Task: estimate the GGA-PBEsol result for RbAlSe2 (space group R-3m) (remark: without LO-TO splitting).
Answer: highest optical phonon frequency at Γ 351 1/cm

Task: estimate the GGA-PBEsol result for SrCa4Bi2O2 (space group Pmm2).
Answer: m_e* 0.15 m₀

Q: What does GGA-PBEsol give for BaBe2PAs (space group I4mm)?
A: The C44 is 44.00 GPa, the Voigt-Reuss-Hill Poisson ratio ν_VRH is 0.229, the polycrystalline P-wave velocity is 5.210 km/s, the S-wave velocity of the polycrystalline material is 3.090 km/s and the Debye temperature derived from elastic moduli is 386.5 K.

Task: estimate the PBEsol+D3(BJ) result for MgCdHgTe3 (space group Imm2) (remark: doubtful: it includes the strain energy of another functional's geometry).
Answer: ΔE_f -0.3 eV/atom

Q: What does GGA-PBEsol give for W2CoRh (space group Pmm2)?
A: The compression modulus is 311 GPa.

Q: What does SCAN+rVV10 give for HgHfF6 (space group R-3) (remark: doubtful: it relaxed to a cell whose proportions differ from the given one's by over 8%)?
A: The directionally averaged hole effective mass (harmonic mean) is 1.933 m₀.

Task: estimate the GGA-PBEsol result for 3R-silver indium oxide (ε_[1-100] = -1.2%, uniaxial).
Answer: total energy per atom referenced to zero strain 0.862 meV per atom and uniaxial stress σ (positive in tension) -1.568 GPa

Q: What does PET-OMat-S+D3(BJ) (machine-learned potential) give for antiperovskite Ca3SnO (space group Pm-3m) (+1.5% biaxial strain parallel to (110)) (remark: without LO-TO splitting)?
A: The highest optical phonon frequency at Γ is 296 1/cm.

Q: What does r²SCAN+D3(BJ) give for LaAuSn (space group P63mc) (+2% biaxial strain in the (0001) plane)?
A: The V/N is 26 Å^3/atom.

Q: What does LDA give for InSbV2O8 (space group P2)?
A: The m_e* is 1.30 m₀.

Q: What does GGA-PBEsol give for MgBeSe2 (space group I-42d)?
A: The Debye temperature derived from elastic moduli is 322.2 K.

Q: What does r²SCAN give for VWN2 (space group Pmm2)?
A: The V/N is 9 Å^3/atom.

Q: What does HSE12s give for Mg4IrPdIn2 (space group P-6m2)?
A: The electronic density of states near the Fermi level (within about 0.2 eV) is 0.438 states/eV per atom.

Q: What does GGA-PBEsol give for CuPt-ordered In2AsSb?
A: The V/N is 31 Å^3/atom.

Task: estimate the LDA result for ReNiPdSe6 (space group P312) (on the lattice of MnNiPdSe6).
Answer: electronic density of states near the Fermi level (within about 0.2 eV) 0.787 states/eV per atom

Q: What does GGA-PBEsol give for HfZrGe2O8 (space group I-4m2) (+0.8% biaxial strain parallel to (100))?
A: The total energy per atom referenced to zero strain is 2.185 meV per atom and the mean in-plane stress (negative in compression) is 3.694 GPa.